Computed values

DD-PBE0 predicts that MgB2GeO6 (space group R-3) (at 2 GPa) has a theoretical E$_g$ (direct) of 8.243 eV and a median optical transition energy of 15.90 eV.
HSE06 gives LiAlW$_2$O$_8$ (space group P$\bar{3}$m1) an E$_{onset}$ (α = 10 μm⁻¹) of 6.372 eV, a reflectance at 589 nm of 9.195 %, a 589 nm refractive index of 1.870, an imaginary refractive index (589 nm) of 0.000, a 193 nm refractive index of 2.925 and an imaginary refractive index (193 nm) of 0.221.
MACE-MPA-0 (machine-learned potential) gives Cs$_2$TaOCl$_5$ (space group I4mm) an average volume per atom of 33 Å³ per atom.
r²SCAN predicts that Ag$_7$Zr$_6$F$_{31}$ (space group R$\bar{3}$) (ε_[11$\bar{2}$0] = +0.5%, uniaxial) has a strain-induced change in total energy of 0.084 meV atom⁻¹ and a uniaxial stress (tension positive) of 0.430 GPa.
r²SCAN predicts that HfTiAu$_8$Zn$_6$ (space group Cmmm) (ε_[100] = +2.4%, uniaxial) has an average volume per atom of 16 Å³ per atom.
OFR2 gives L12 ErPt$_3$ a theoretical band gap of 0.0 eV.
r²SCAN predicts that calcium ferrite-type CaAl2O4 (space group Pnma) (at 12 GPa) has a conduction-band effective mass of 0.84 m₀.
GGA-PBEsol predicts that V6MnCo (space group Cmmm) (P4/mmm order) has a density of states N(E) averaged over approximately E$_F$ ± 0.4 eV of 0.864 states/eV per atom.